| Formula | System | Functional | Remark | Result |
|---|---|---|---|---|
| reaction Ir(MeCp)(cod)* + H* → Ir(cod)* + MeCpH* on Ir(211) | MeCpH: 1-methylcyclopentadiene, cod: 1,5-cyclooctadiene | harmonic transition-state theory on optB88-vdW//rev-vdW-DF2 | the same calculation in rev-vdW-DF2 missed its lab check on barriers; an adsorbate's ring lies on the surface, and has nearly left its metal; a much lower path may exist | log10 of the forward rate coefficient in s⁻¹ per surface site at 200 °C, for unit coverages of the reactants -1.4; log10 of the forward rate coefficient in s⁻¹ per surface site at 300 °C, for unit coverages of the reactants 1.3; log10 of the forward rate coefficient in s⁻¹ per surface site at 400 °C, for unit coverages of the reactants 3.1 |
| the reaction Rh(acac)* + O* → Rh* + CH3C(O)2CHC(CH3)O* on Rh(100) | acac: acetylacetonate | harmonic transition-state theory on optB88-vdW//rev-vdW-DF2 | the same calculation in rev-vdW-DF2 missed its lab check on barriers | log10 of the forward rate coefficient in s⁻¹ per surface site at 200 °C, for unit coverages of the reactants -2.9; log10 of the forward rate coefficient in s⁻¹ per surface site at 300 °C, for unit coverages of the reactants -0.2; log10 of the forward rate coefficient in s⁻¹ per surface site at 400 °C, for unit coverages of the reactants 1.7; log10 of the backward rate constant in site⁻¹ s⁻¹ at 300 °C and unit coverages 6.6 |